Within HSE, LT-PtTiGe (-1.2% biaxial strain in the (110) plane) (remark: doubtful: the result may have an error that comes from the set-up or the analysis) is found to have a mean electron effective mass of 0.81 m_e. monoclinic Sb4SSeTe4 (space group Cm, monoclinic) was studied in LDA, where its mean electron effective mass equals 0.17 m_e.